First-principles data

monoclinic HfO2 [P21/c], interstitial Mo, net spin 2 μB at charge +2 and 1 μB at charge +1, in a metastable form at charge +1 by r²SCAN -> ΔQ (+2/+1) 2.27 amu^½ Å, largest atomic displacement between the +2 and +1 charge states 0.10 Å
beta-Si3N4 [P63/m, No. 176], Au substitutional on Si, net spin moment: 2 μB for charge +1, 1 μB for charge 0 by HSE06 (remark: the spin is unsure) -> ΔQ (+1/0) 1.08 amu^½ Å, largest atomic displacement between the +1 and 0 charge states 0.13 Å